Within r2SCAN, hafnium pyrovanadate (HfV2O7) (P2_1) is found to have a net moment of 0.00 μB/atom.